{"compound": "2H-WS2 (space group P63/mmc) with Nb replacing 4.17% of the W atoms (7.7×10²⁰ cm⁻³)", "system": "bulk layered host at its undoped r2SCAN+rVV10 lattice constants, regularly spaced neutral dopants, without spin-orbit effects", "method": "r2SCAN on r2SCAN+rVV10 geometries", "remark": "the same calculation in HSE06 missed its lab check", "hole optical effective mass along c from the rigid bands of the pristine host at equal carrier density [m_0]": 0.957, "rigid-band basal-plane (⊥ c) hole optical mass of the dopant-free host at the same carrier concentration [m_0]": 0.728}
{"compound": "carbon (C)", "space_group": "No. 227", "system": "substitutional zinc (Zn_C)", "method": "r2SCAN with HSE06 band edges", "remark": "the host's gap may be too narrow", "(+/0) charge transition level above the VBM [eV]": 1.16, "(+/0) charge transition level below the CBM [eV]": 4.14, "(0/−) charge transition level above the VBM [eV]": 2.11, "(0/−) charge transition level below the CBM [eV]": 3.19}
{"compound": "amorphous In-Ga-Zn oxide (In:Ga:Zn = 2:1:2)", "system": "O atom (neighbours Zn at 1.92 Å (which has 5 O), In at 2.01 Å (4 O), In at 2.02 Å (5 O); 3.02 Å from the defect) at an O vacancy (charge +1; the missing O was bonded to 2 In and 1 Zn; nearest metals In at 2.0 Å, In at 2.1 Å, Zn at 2.3 Å, Zn at 2.9 Å and Ga at 3.6 Å)", "method": "r2SCAN meta-GGA", "remark": "a learned potential made the glass; it may ionize in a larger cell; this form is never the stable one in HSE06", "spin-up minus spin-down s-electron count in the atomic PAW sphere [electrons]": 0.004, "p-projected spin density integrated over the atomic PAW sphere [electrons]": 0.034}
{"compound": "In-Ga-Zn oxide (amorphous, 3:1:2 metal atomic ratio)", "system": "O atom (bonded to 2 In and 2 Zn; 2.78 Å from the defect) at an O vacancy holding one H (charge -1; as H on metal; the missing O was bonded to 2 In and 2 Zn; nearest metals In at 1.3 Å, In at 1.7 Å, In at 2.8 Å, Zn at 3.8 Å and Ga at 3.8 Å)", "method": "LAK on r2SCAN geometries", "remark": "such values missed their lab check; a learned potential made the glass; metals trap two of the electrons, and in HSE06 such forms are almost never as stable as charge +1", "¹⁷O quadrupole coupling constant (C_Q) [MHz]": 0.74}
{"compound": "gaseous SrCp", "system": "name: (cyclopentadienyl)strontium", "method": "CCSD(T)//ωB97X-D3(BJ)", "remark": "not checked against measurements", "vertical ionisation energy (VIE) [eV]": 4.97, "adiabatic IP [eV]": 4.92, "vertical electron affinity [eV]": 0.80, "adiabatic electron affinity EA_ad [eV]": 0.89, "vertical detachment energy of the anion [eV]": 0.91}
{"compound": "removal of one hydrogen atom from an isolated InHF2 molecule to leave InF2", "method": "r2SCAN-D4//ωB97X-D3(BJ)", "remark": "not checked against measurements", "energy required to break the bond at T = 0 K [eV]": 2.78}
{"compound": "Si(111) with each surface Si atom capped by one hydrogen atom", "system": "reaction Si-H* + ZrCl4 → Si-ZrCl3* + HCl (ligand exchange on a hydrogen-ended surface), calculated in a cell of 1.15 square nanometers", "method": "rev-vdW-DF2//r2SCAN+rVV10", "remark": "not checked against measurements", "adsorption energy E_ads of the reactant (negative = exothermic) [eV]": -0.40, "net energy change from isolated reactants to isolated products [eV]": 1.34, "reaction energy from isolated reactants to adsorbed products (before desorption) [eV]": 1.19, "desorption energy of the gaseous byproduct [eV]": 0.15}
{"compound": "t-phase Hf0.5Zr0.5O2 (space group P42/nmc) with 6.25 cation% Y and 6.25 cation% Ta", "system": "εxx = εyy = -2% referred to the polar phase's (001) plane, this phase's own lowest-energy orientation, one SQS realization, Hf14Zr14Y2Ta2O64", "method": "r2SCAN+rVV10", "unit-cell volume per cation site [Å3]": 33.19, "in-plane film stress, averaged over the two in-plane directions (tensile > 0) [GPa]": -3.5}
{"compound": "a-InGaZnO4 (6.9 OH/nm²)", "system": "surface In atom (bonded to 4 O, and to 2 F of the adsorbate; 1.2 Å below the adsorbate-free surface's top heavy atom) beside reacted ClF3 (split into ClF2O (with O from the slab, on In) and F (on In)), at a coverage of 0.86/nm²", "method": "HSE06 ΔSCF on r2SCAN+rVV10 geometries", "remark": "its lab check passed, but had no case like this; one small patch, and a learned potential made the glass; the surface is metastable, as it has a lower form; other products may be lower", "In 3d5/2 chemical shift referenced to the substrate's own In 3d5/2 line [eV]": 0.33}
{"compound": "ScCu2", "space_group": "No. 139", "system": "(001) single crystal, in-plane transport perpendicular to [100], fully diffuse surface scattering (p = 0)", "method": "r2SCAN + a Boltzmann size-effect model", "remark": "not checked against measurements; its bulk resistivity comes from a calculation that missed its lab check", "electrical resistivity as a 5 nm thin film at 295 K [μΩ·cm]": 20.0, "electrical resistivity as a 10 nm thin film at 295 K [μΩ·cm]": 16.3, "electrical resistivity as a 20 nm thin film at 295 K [μΩ·cm]": 14.1}
{"compound": "amorphous In-Ga-Zn oxide (In:Ga:Zn = 10:1:1)", "system": "O atom (bonded to 3 In at 2.10 to 2.12 Å), defect-free, quenched sample 4", "method": "r2SCAN with semicore states", "remark": "such values missed their lab check; a learned potential made the glass", "¹⁷O quadrupole coupling constant (C_Q) [MHz]": 4.85}
{"compound": "rock-salt zirconium mononitride", "system": "scandium on the zirconium site (Sc_Zr)", "method": "DFT (PBEsol)", "remark": "not checked against measurements", "one third of the trace of the isotropic elastic dipole tensor, Tr(P)/3 (positive if the defect expands the lattice) [eV]": -2.3}